V4SiO6 in No. 62 | r2SCAN+U | bulk modulus B: 181 GPa
manganese cobalt arsenide Mn8Co13As8 in No. 119 | DFT (r2SCAN) | bulk modulus B: 179 GPa
holmium iridium silicide Ho8Ir7Si in No. 221 | DFT (r2SCAN) | bulk modulus B: 136 GPa
intermetallic LaPrNi8Ru2 in No. 47 | DFT (r2SCAN) | bulk modulus B: 144 GPa
iron gallium boride FeGaB in No. 63 | DFT (r2SCAN) | bulk modulus B: 157 GPa
Th2SiTe2 in No. 164 | r2SCAN+D4 | bulk modulus B: 28 GPa
intermetallic La6IrGa2 in No. 189 | DFT-PBEsol | bulk modulus B: 55 GPa
Be18ScHf17NbTe18 in No. 25 | DFT (r2SCAN) | bulk modulus B: 52 GPa
Ba6Ca2As2Te5 in R-3m | r2SCAN+rVV10 | bulk modulus B: 35 GPa
BaLaSiN3 in Cmce | DFT (r2SCAN) | bulk modulus B: 120 GPa
barium aluminum niobate in No. 186 | DFT (r2SCAN) | bulk modulus B: 131 GPa
beryllium silicon nitride in No. 92 | DFT (r2SCAN) | bulk modulus B: 227 GPa